Simulation summary

Q: What does r²SCAN give for tetragonal Al1 Ba1 Sr1 (I4mm, no. 107)?
A: The plasma frequency is 3.07 eV, the √⟨v_F²⟩ is 4.72 ×10⁵ m/s, the ρλ is 26.7 ×10⁻¹⁶ Ω m², the lowest Drude plasma frequency is 2.36 eV, the largest principal plasma frequency is 3.36 eV and the electrical resistivity times electron mean free path (ρ·λ) for transport along the best axis is 22.7 ×10⁻¹⁶ Ω m².

Q: What does r2SCAN+rVV10 give for trigonal Cd2 Cl9 Cs3 Pb1 (P-3m1, no. 164)?
A: The cadmium 4d band centre (filled states only, valence band top at zero) is -7.42 eV, the per-atom electron population of the occupied Cl(3p) states is 5.7 and the chlorine 3p band centre (filled states only, valence band top at zero) is -2.03 eV.

Q: What does r²SCAN give for tetragonal Al1 Pd6 Sc1 (P4/mmm, no. 123)?
A: The plasma frequency is 4.14 eV, the √⟨v_F²⟩ is 3.69 ×10⁵ m/s, the ρλ is 12.7 ×10⁻¹⁶ Ω m², the lowest Drude plasma frequency is 3.95 eV, the largest principal plasma frequency is 4.23 eV and the electrical resistivity times electron mean free path (ρ·λ) for transport along the best axis is 12.5 ×10⁻¹⁶ Ω m².

Task: estimate the r²SCAN result for monoclinic Cu1 F4 Na1 (P21/c, no. 14).
Answer: calculated VBM–CBM gap 1.51 eV

Task: estimate the r²SCAN result for monoclinic Co1 Sc2 Si3 (Cm, no. 8).
Answer: EFG tensor eigenvalue Vzz for Co -2.34 ×10²¹ V/m², asymmetry parameter η of the Co EFG tensor 0.64, absolute value of the nuclear quadrupole coupling constant of cobalt 23.7 MHz and highest pure quadrupole resonance frequency of cobalt 4.86 MHz

Task: estimate the r2SCAN+rVV10 result for Cs2IrBr2F4 (I4/mmm).
Answer: EFG tensor eigenvalue Vzz for Cs 9.31 ×10²¹ V/m², asymmetry parameter η of the Cs EFG tensor 0.00, absolute value of the nuclear quadrupole coupling constant of cesium 0.772 MHz, highest pure quadrupole resonance frequency of cesium 0.165 MHz, EFG tensor eigenvalue Vzz for Br 45.8 ×10²¹ V/m² and asymmetry parameter η of the Br EFG tensor 0.00

Q: What does r2SCAN+rVV10 give for monoclinic Br1 Cl5 In6 (C2/m, no. 12)?
A: The chlorine 3p band centre (filled states only, valence band top at zero) is -3.77 eV.

Q: What does r2SCAN+rVV10 give for trigonal Br6 Pb1 Rb1 Sc1 (P-31c, no. 163)?
A: The E_f is -1.65 eV/atom.

Q: What does r²SCAN give for hexagonal Al3 Mg2 Pd1 (P63/mmc, no. 194)?
A: The volume is 17.1 Å³ per atom.

Q: What does r²SCAN give for hexagonal C1 Hf1 Sn1 Ti1 (P63mc, no. 186)?
A: The EFG tensor eigenvalue Vzz for Hf is 12.1 ×10²¹ V/m², the asymmetry parameter η of the Hf EFG tensor is 0.00, the absolute value of the nuclear quadrupole coupling constant of hafnium is 988 MHz, the highest pure quadrupole resonance frequency of hafnium is 212 MHz, the EFG tensor eigenvalue Vzz for Ti is 1.63 ×10²¹ V/m² and the asymmetry parameter η of the Ti EFG tensor is 0.00.

Task: estimate the r²SCAN result for tetragonal Ga2 Pd1 Rh1 Sr1 (I-4m2, no. 119).
Answer: reflectivity (450 nm) 48 %, reflectivity (550 nm) 62 %, reflectivity (633 nm) 63 % and reflectivity (650 nm) 62 %

Q: What does r²SCAN give for monoclinic Pd7 Pt3 (C2/m, no. 12)?
A: The C46 is 0.6 GPa.

Task: estimate the r²SCAN result for monoclinic Li2 Np1 O6 Rh1 (P21/c, no. 14).
Answer: net magnetization 0.00 Bohr magnetons per atom

Q: What does r2SCAN+U give for tetragonal Ca5 Mn8 O24 Sr3 (P4/mmm, no. 123)?
A: The calculated VBM–CBM gap is 1.05 eV.

Task: estimate the r²SCAN result for triclinic Mg1 O10 P2 Sb2 (P1, no. 1).
Answer: shear elastic modulus 27.4 GPa, Young's modulus 70.4 GPa, Poisson's coefficient ν 0.28, density ρ 3.88 g/cm3, incompressibility K 48.4 GPa and universal anisotropy index A^U 2.0

Q: What does r²SCAN give for cubic F12 Fr4 Hg3 Na1 (Im-3m, no. 229)?
A: The mercury 5d density of states at the Fermi energy per eV per mercury atom is 0.61 and the fluorine 2p density of states at the Fermi energy per eV per fluorine atom is 0.30.

Q: What does r²SCAN give for UCoSi2 (Cmcm)?
A: The mean Bader charge on uranium atoms is 1.50 e, the mean Bader charge on cobalt atoms is -0.95 e and the mean Bader charge on silicon atoms is -0.28 e.

Q: What does r2SCAN+rVV10 give for rhombohedral Ga1 Ni1 Te1 (R-3m, no. 166)?
A: The per-atom electron population of the occupied Ni(3d) states is 8.9, the centroid of the occupied Ni 3d PDOS (EF = 0) is -2.16 eV, the per-atom electron population of the occupied Ga(4s) states is 1.2, the centroid of the occupied Ga 4s PDOS (EF = 0) is -6.90 eV, the per-atom electron population of the occupied Ga(4p) states is 2.2 and the per-atom electron population of the occupied Te(5s) states is 1.8.

Q: What does r²SCAN give for tetragonal Al1 Fe2 Pt1 (P4/mmm, no. 123)?
A: The volume is 13.3 Å³ per atom.

Q: What does r²SCAN give for orthorhombic Al1 Au3 Nb12 (Pmmm, no. 47)?
A: The mean Bader atomic volume of niobium is 16.6 Å3, the mean Bader atomic volume of gold is 22.8 Å3 and the mean Bader atomic volume of aluminum is 14.9 Å3.

Task: estimate the HSE result for MgCr3O(PO4)3 (P21/m).
Answer: calculated VBM–CBM gap 3.40 eV

Q: What does r²SCAN give for Rb2PaU3O12 (R-3m)?
A: The mean Bader atomic volume of rubidium is 33.3 Å3, the mean Bader atomic volume of protactinium is 15.9 Å3, the mean Bader atomic volume of uranium is 14.7 Å3 and the mean Bader atomic volume of oxygen is 17.9 Å3.

Q: What does r²SCAN give for hexagonal Al2 Ca1 La1 Pd4 (P-6m2, no. 187)?
A: The resistivity–mean free path product along the worst axis is 17.1 ×10⁻¹⁶ Ω m².

Q: What does r²SCAN give for V2Rh5Pt5 (C2/m)?
A: The unscreened Drude plasma energy is 3.66 eV, the smallest principal value of unscreened ħω_p is 3.12 eV, the negative of the ratio of the real to the imaginary part of the permittivity at 633 nm is 0.53, the percentage of solar radiation absorbed by an opaque slab is 24 %, the daylight transmission at 10 nm thickness is 8 % and the energy width ΔE of the hyperbolic window is 0.00 eV.